r2SCAN+D3(BJ) gives GaGeS3 (space group P-31m) a median energy of the optical transitions of 5.524 eV. r2SCAN meta-GGA predicts that a neutral Cu-on-Nb antisite (3-fold site) in Nb2CuCS2 (space group P3m1) (24-atom cell) has a density of states within about 0.4 eV of the Fermi level of 0.311 states/eV per atom. HISS predicts that the (100) surface of CuScOS (space group P4/nmm) (10.8 Å film) (remark: doubtful: the cells may differ in a second way, such as a distortion that only some of them made, so their differences needn't come from the stated change) has an electron affinity of 1.95 eV. r2SCAN meta-GGA gives K substituting for Zr (site 1 of 4) in Zr5Te6 (space group P-3m1) (1 in 15) a substitution energy of 1.53 eV. r2SCAN meta-GGA gives NiCo2Si2 (space group Pmma) an energy of formation of -0.37 eV per atom. HSE06 hybrid DFT predicts that Ni5Ir (space group C2/m) has a density of states within about 0.2 eV of the Fermi level of 0.373 states/eV per atom, a spin polarisation near the Fermi level of -42.71 % and a largest spin moment on one atom of 1.042 μB. HSE06 hybrid DFT gives a v_S^{0} center in SnPdS (space group P213) (24-atom cell) a calculated widest gap near the Fermi level of 0.240 eV and a calculated gap between filled and empty levels of 0.240 eV. HSE12 gives a v_Se^{0} center (next to 1 Hf and 2 Zr) in a sheet of ZrHf2S4Se2 (27-atom cell) an electron affinity of 4.61 eV. r2SCAN+D3(BJ) predicts that BaSrBi4O8 (space group Cm) has a mean electron mass of 0.46 electron masses. PBE0 predicts that a Fe_Mo center (site 1 of 2) in ordered W0.5Mo0.5S1.5Se0.5 (space group Imm2) (1 in 4) (remark: doubtful: the moment doesn't fit the electron count, so bands are partly filled on this k-mesh) has a calculated widest gap near the Fermi level of 0.463 eV, a calculated gap between filled and empty levels of 0.000 eV, a net spin moment of the cell of 2.5 μB and a largest spin moment on one atom of 3.197 μB. DD-r2SCANH predicts that Al3P2As (space group Pm) has a calculated widest gap near the Fermi level of 2.278 eV and a calculated gap between filled and empty levels of 2.278 eV. HSE12s predicts that BaNb7O9 (space group P4/mmm) has a density of states within about 0.4 eV of the Fermi level of 0.150 states/eV per atom. r2SCAN meta-GGA gives vanadium incorporated on the Ta sublattice (next to 2 Mo, 2 Ta and 4 W) in Mo2W3Ta3 (space group Amm2) (1 in 12) a density of states within about 0.4 eV of the Fermi level of 0.583 states/eV per atom. HSE06 hybrid DFT gives Zr3TiRh4 (space group P4/mmm) a calculated band gap of 0.00 eV. r2SCAN+rVV10 gives a Cr_Fe^{0} center in CaTi2O4-type Cr2FeO4 (42-atom cell) a net spin moment of the cell of 0.000 μB and a largest spin moment on one atom of 3.514 μB. HSE06 hybrid DFT gives Ga2Al2Te3Se3 (space group P1) a volume of 28.4 Å³ per atom. r2SCAN meta-GGA predicts that an In_Ag center in Ag2Mg13 (space group P-1) (1 in 6) has a mean distance from the doped site to its 9 nearest neighbours of 3.059 Å and a change in volume per atom of 1.178 %. BEEF-vdW predicts that a La_Cu^{0} center (8-fold site) in Ga6Cu4La (space group P-6m2) (33-atom cell) has a density of states within about 0.4 eV of the Fermi level of 0.346 states/eV per atom. PET-OMat-S (machine-learned potential) gives the (100) surface of Sn2In2Ag (space group I4mm) (13.0 Å film) (remark: doubtful: the cell, or its vacuum, may be too small for this result) a surface energy of 0.34 J/m². r2SCAN meta-GGA gives Cu5Ag2Ni (space group Cm) a volume of 12.9 Å³ per atom. r2SCAN+SOC predicts that Au substituting for Pd (5-fold site) in Sr3Pd4Sn7 (space group P-1) (1 in 8) has a density of states within about 0.4 eV of the Fermi level of 0.420 states/eV per atom. DFT-LDA gives a neutral H interstitial in Y2Co4Si3P (space group P4mm) (40-atom cell, from the pure elements) (remark: doubtful: it includes the strain energy of another functional's geometry) a defect formation energy of -0.04 eV. HSE06 hybrid DFT predicts that the (001) surface of VLaO4 (space group I41/a) (5.9 Å film) has a surface energy of 0.58 J/m². HISS gives SnGe2 (space group I-4m2) a density of states within about 0.4 eV of the Fermi level of 0.011 states/eV per atom. HSE06+D3 gives an ultrathin sheet of Pt2HfS6 (space group R-3) (1 layer) a calculated smallest direct gap of 2.517 eV and a hole mass (harmonic mean over directions) of 0.833 m_e. SevenNet-0 (machine-learned potential) gives LaY4P5 (space group Immm) an energy of formation of -1.62 eV per atom. vdW-DF gives the (11-20) surface of Ti4SiC2Sb (space group P-6m2) (4.7 Å film) a calculated band gap of 0.00 eV. r2SCAN+D3(BJ)-ATM predicts that the (100) surface of ZrNbSn (space group I4/mmm) (8.0 Å film) has a surface energy of 2.25 J/m². evGW0@r2SCAN predicts that Al2CaSe4 (space group I422) has a calculated band gap of 4.50 eV. DFT (PBEsol) gives NaSr2O6I (space group Fm-3m) an energy of formation of -1.76 eV per atom. rVV10 predicts that a Sn_Ta center in TaS2 (space group R-3m) (1 in 8) has a substitution energy of 2.90 eV. AM05 gives the (10-10) surface of Zn3Cd2MgS6 (space group P31m) (5.9 Å film) a calculated smallest direct gap of 2.774 eV.